| compound | symmetry | functional | remark | ΔE_mix vs. Cc CaP2N4 and Cc CaAs2N4 [meV per atom] |
|---|---|---|---|---|
| Ca2AsP3N8 | P1 | LDA | doubtful: it includes the strain energy of another functional's geometry | 8.631 |